Computed values

Compound; Space group; Theory; Result
K2ScSbTe4; #10; SevenNet-0+D3(BJ) (machine-learned potential); "polycrystalline shear modulus in the Voigt-Reuss-Hill approximation 12.41 GPa; VRH-averaged elastic modulus E 32.81 GPa; Poisson's ratio (Hill) 0.322; longitudinal acoustic velocity (polycrystalline average) 3.155 km/s; S-wave velocity of the polycrystalline material 1.617 km/s; θ_D from elastic constants 168.1 K"
Ni9CdIn2; #164; MACE-MPA-0 (machine-learned potential); "polycrystalline shear modulus in the Voigt-Reuss-Hill approximation 68.09 GPa; VRH-averaged elastic modulus E 177.5 GPa; elastic stiffness c11 259.7 GPa; elastic stiffness c12 104.9 GPa; elastic stiffness c13 87.40 GPa; elastic stiffness c33 277.4 GPa"